Simulation summary

HSE06 + SOC gives substitutional Al on Si site 3 (2 Ti and 4 Si neighbors) in layer 2 of the a-Ti0.50Si0.50/Si interface (sample 14) a bulk-to-site segregation energy of -1.94 eV and a change in n-type Schottky barrier height of 0.220 eV.
HSE06 + SOC gives the B-on-Si substitution with 4 Ti and 4 Si neighbours in the film of the a-Ti0.50Si0.50-on-Si contact (site 2, sample 3) a bulk-to-site segregation energy of -0.49 eV and a change in n-type Schottky barrier height of 0.031 eV.
r²SCAN (VASP, unrelaxed, k points: 4) predicts that silicon contacted by amorphous Ti0.50Si0.50 (sample 14) with As in place of Si at site 1 of plane 4 (4 neighboring Si atoms) has a bulk-to-site segregation energy of -0.3 eV and a change in n-type Schottky barrier height of -0.499 eV.
r²SCAN (our DFT code, on VASP's structure, k points: 4) gives B for Si in plane 4 (site 2, with 2 Ge and 2 Si as neighbours) at a contact of amorphous Ti0.62(Si,Ge)0.38 on Si0.5Ge0.5, sample 1 a bulk-to-site segregation energy of -0.15 eV and a change in n-type Schottky barrier height of 0.634 eV.
r²SCAN (VASP, relaxed) gives substitutional P on Si site 2 (1 Co and 4 Si neighbors) in layer 2 of the a-Co0.50Si0.50/Si interface (sample 1) a bulk-to-site segregation energy of -0.77 eV, a change in n-type Schottky barrier height of -0.140 eV and a change in volume relative to the undoped structure of -0.851 Å3.
r²SCAN (our DFT code, unrelaxed, k points: 2) gives Ga for Ge in plane 4 (site 3, with 1 Ge and 3 Si as neighbours) at a contact of amorphous Ti0.50(Si,Ge)0.50 on Si0.5Ge0.5, sample 4 a bulk-to-site segregation energy of -0.26 eV and a change in n-type Schottky barrier height of 0.598 eV.
HSE06 (VASP, unrelaxed, k points: 2, spin: True) gives P for Si in plane 1 (site 1, with 2 Ge and 2 Si as neighbours) at a contact of amorphous Ti0.33(Si,Ge)0.67 on Si0.5Ge0.5, sample 2 a bulk-to-site segregation energy of -0.99 eV and a change in n-type Schottky barrier height of -0.369 eV.
HSE06 + SOC gives Ga for Si in the film (site 7, with 7 Ti and 3 Si as neighbours) at a contact of amorphous Ti0.50Si0.50 on Si, sample 6 a bulk-to-site segregation energy of -0.93 eV and a change in n-type Schottky barrier height of 0.01 eV.
HSE06 + SOC gives S for Ge in plane 4 (site 6, with 1 Ge and 3 Si as neighbours) at a contact of amorphous Ti0.50(Si,Ge)0.50 on Si0.5Ge0.5, wide sample 3 a bulk-to-site segregation energy of -1.02 eV and a change in n-type Schottky barrier height of -0.667 eV.
HSE06 + SOC gives substitutional As on Si site 3 (4 Co and 2 Si neighbors) in layer 1 of the a-Co0.50Si0.50/Si interface (sample 2) a bulk-to-site segregation energy of -0.68 eV and a change in n-type Schottky barrier height of -0.230 eV.
r²SCAN (VASP, relaxed, force limit: 0.05, spin orbit: False) predicts that interstitial Sb in the amorphous film of an a-Zr0.50Si0.50/Si contact (site 2, 4 Zr and 5 Si neighbors, sample 2) has a bulk-to-site segregation energy of -1.14 eV, a change in n-type Schottky barrier height of -0.003 eV and a change in volume relative to the undoped structure of 19.5 Å3.
HSE06 + SOC gives As for Ge in plane 5 (site 3, with 2 Ge and 2 Si as neighbours) at a contact of amorphous Ti0.50(Si,Ge)0.50 on Si0.5Ge0.5, sample 22 a bulk-to-site segregation energy of -0.44 eV and a change in n-type Schottky barrier height of -0.857 eV.
HSE06 + SOC gives substitutional In on Ge site 3, coordinated by 1 Ti, 2 Ge and 1 Si, in atomic layer 1 of the Si0.5Ge0.5/amorphous Ti0.33(Si,Ge)0.67 interface (sample 2) a bulk-to-site segregation energy of -0.94 eV and a change in n-type Schottky barrier height of 0.094 eV.
HSE06 + SOC predicts that In for Si in the film (site 22, with 8 Ti and 2 Si as neighbours) at a contact of amorphous Ti0.50Si0.50 on Si, wide sample 4 has a bulk-to-site segregation energy of -0.65 eV and a change in n-type Schottky barrier height of -0.009 eV.
r²SCAN (VASP, relaxed, k points: 4) predicts that B for Si in plane 1 (site 1, with 4 Si as neighbours) at a contact of amorphous Y0.33Si0.67 on Si, sample 4 has a bulk-to-site segregation energy of -0.01 eV, a change in n-type Schottky barrier height of 0.287 eV and a change in volume relative to the undoped structure of -13.3 Å3.
HSE06 + SOC gives the Sb-on-Si substitution with 2 Ti and 4 Si neighbours in the film of the a-Ti0.50Si0.50-on-Si contact (site 1, sample 6) a bulk-to-site segregation energy of -0.7 eV and a change in n-type Schottky barrier height of -0.241 eV.